Calculated properties

Compound; Space group; System; Functional; Remark; Result
C3GeSi3Sn; P3m1; (11-20) face, 8.5 Å film; PBEsol+D3; -; electronic DOS in a window of about ±0.2 eV centered on the Fermi energy 0.301 states/eV per atom
CeTe3 (cerium tritelluride); Cmcm; two-dimensional (2D) nanosheet, 1 layer; r2SCAN+rVV10; doubtful; "electronic DOS in a window of about ±0.2 eV centered on the Fermi energy 0.481 states/eV per atom; spin polarization near the Fermi level 60.75 %"
AuLiSn; -; thin film exposing the (10-10) face, about 8 Å thick, with Sb for the outermost Sn; GGA-PBEsol; -; electronic DOS in a window of about ±0.2 eV centered on the Fermi energy 0.263 states/eV per atom
CoFe2MnNi2; P2/m; (0 0 1) face, 18.3 Å film; WC; -; "electronic DOS in a window of about ±0.2 eV centered on the Fermi energy 0.685 states/eV per atom; spin polarization near the Fermi level -41.21 %; largest local spin magnetic moment μ_spin 3.252 Bohr magnetons"
HfO4W; Cmmm; (1 0 0) face, 6.8 Å film; r²SCAN; -; electronic DOS in a window of about ±0.2 eV centered on the Fermi energy 0.250 states/eV per atom
monoclinic titanium monoxide; -; -; r²SCAN; -; electronic DOS in a window of about ±0.2 eV centered on the Fermi energy 0.345 states/eV per atom
PtPdSi2; Pmn21; (100) surface, 5.3 Å film; GGA-PBEsol; -; electronic DOS in a window of about ±0.2 eV centered on the Fermi energy 0.389 states/eV per atom
NbS2 (niobium disulfide); P63mc; two-dimensional (2D) nanosheet, 3 layers; LDA (VWN); -; electronic DOS in a window of about ±0.2 eV centered on the Fermi energy 0.579 states/eV per atom
Ni (nickel); -; thin film exposing the (110) face, about 9 Å thick, with Co for the outermost Ni; GGA-PBE; -; "electronic DOS in a window of about ±0.2 eV centered on the Fermi energy 1.463 states/eV per atom; spin polarization near the Fermi level -77.67 %; largest local spin magnetic moment μ_spin 1.914 Bohr magnetons"
TaW; Cmme; (0 1 0) face, 6.9 Å film; GGA-PBEsol; -; electronic DOS in a window of about ±0.2 eV centered on the Fermi energy 0.974 states/eV per atom
orthorhombic platinum silicide; Pnma; (1 0 0) face, 11.2 Å film; GGA-PBE; -; electronic DOS in a window of about ±0.2 eV centered on the Fermi energy 0.284 states/eV per atom
NaTh3; Pm-3m; (111) surface, 11.4 Å film; r²SCAN; doubtful; electronic DOS in a window of about ±0.2 eV centered on the Fermi energy 1.271 states/eV per atom
NbO4Ti; Cmmm; (0 1 0) face, 3.4 Å film; r²SCAN; -; electronic DOS in a window of about ±0.2 eV centered on the Fermi energy 0.374 states/eV per atom
TiMoN; Imma; (100) surface, 6.2 Å film; GGA-PBEsol; -; electronic DOS in a window of about ±0.2 eV centered on the Fermi energy 0.783 states/eV per atom
BIn2; Pnnm; (0 0 1) face, 5.7 Å film; GGA-PBE; -; electronic DOS in a window of about ±0.2 eV centered on the Fermi energy 0.355 states/eV per atom
AuBi2PdSn6; P2; (0 0 1) face, 5.9 Å film; DFT-LDA; doubtful; electronic DOS in a window of about ±0.2 eV centered on the Fermi energy 0.525 states/eV per atom
CoAs; Pnma; (001) surface, 11.7 Å film; DFT-LDA; -; "electronic DOS in a window of about ±0.2 eV centered on the Fermi energy 0.532 states/eV per atom; largest local spin magnetic moment μ_spin 0.001 Bohr magnetons"
WC-type chromium monocarbide; P-6m2; -; GGA-PBEsol; -; "electronic DOS in a window of about ±0.2 eV centered on the Fermi energy 0.313 states/eV per atom; mean carrier speed at the Fermi energy 3.783 10⁵ m/s"
MgPb; C2/m; (1 0 0) face, 5.5 Å film; GGA-PBEsol; doubtful; electronic DOS in a window of about ±0.2 eV centered on the Fermi energy 0.465 states/eV per atom
WSi2; -; (0001) film, about 9 Å thick, with Ta for the outermost W; GGA-PBEsol; -; electronic DOS in a window of about ±0.2 eV centered on the Fermi energy 0.677 states/eV per atom
η-AuSn4; Ccce; (110) surface, 8.5 Å film; r²SCAN; doubtful; electronic DOS in a window of about ±0.2 eV centered on the Fermi energy 0.400 states/eV per atom
fcc nickel hydride; -; (0 0 1) face, 7.4 Å film; GGA-PBEsol; doubtful; electronic DOS in a window of about ±0.2 eV centered on the Fermi energy 0.501 states/eV per atom
C2CrTi; R-3m; (11-20) face, 8.8 Å film; BLYP; -; electronic DOS in a window of about ±0.2 eV centered on the Fermi energy 0.489 states/eV per atom
AuCdSn2; P-3m1; -; WC; -; "electronic DOS in a window of about ±0.2 eV centered on the Fermi energy 0.347 states/eV per atom; mean carrier speed at the Fermi energy 8.570 10⁵ m/s"
AlRhTh; P-62m; (10-10) face, 6.1 Å film; r2SCAN+SOC; -; electronic DOS in a window of about ±0.2 eV centered on the Fermi energy 0.625 states/eV per atom
Mn3Sn; P63/mmc; (0001) surface, 8.6 Å film; GGA-PBE; -; "electronic DOS in a window of about ±0.2 eV centered on the Fermi energy 1.071 states/eV per atom; spin polarization near the Fermi level -10.70 %; largest local spin magnetic moment μ_spin 2.955 Bohr magnetons"
orthorhombic nickel monosilicide; Pnma; (0 0 1) face, 11.0 Å film; revPBE; -; electronic DOS in a window of about ±0.2 eV centered on the Fermi energy 0.378 states/eV per atom
full-Heusler Co2CrSi; -; (1 1 0) face, 3.9 Å film; optB88-vdW; -; "electronic DOS in a window of about ±0.2 eV centered on the Fermi energy 1.183 states/eV per atom; spin polarization near the Fermi level 45.15 %; largest local spin magnetic moment μ_spin 2.373 Bohr magnetons"
NbN; -; (10-10) film, about 8 Å thick, with Hf for the outermost Nb; r2SCAN+SOC; -; electronic DOS in a window of about ±0.2 eV centered on the Fermi energy 0.346 states/eV per atom
3R-CNb2S2; -; two-dimensional (2D) nanosheet, 3 layers; r2SCAN+D3(BJ); -; electronic DOS in a window of about ±0.2 eV centered on the Fermi energy 0.308 states/eV per atom
H2CoO2; P-3m1; sheet, 3 layers; rev-vdW-DF2; -; "electronic DOS in a window of about ±0.2 eV centered on the Fermi energy 0.895 states/eV per atom; spin polarization near the Fermi level -99.87 %; largest local spin magnetic moment μ_spin 2.611 Bohr magnetons"
FeMnNiPt; P4mm; (1 1 0) face, 5.7 Å film; GGA-PBEsol; -; "electronic DOS in a window of about ±0.2 eV centered on the Fermi energy 0.870 states/eV per atom; spin polarization near the Fermi level -43.88 %; largest local spin magnetic moment μ_spin 3.869 Bohr magnetons"